Simulation summary

Q: What does linear response in LDA give for NiV3Zr2 (#194)?
A: The largest Stoner factor is 0.73.